{"formula": "W2CoAg4Cu", "sg": "P4/mmm", "xc": "DFT-PBEsol", "cell volume per atom [Å^3/atom]": 15.0}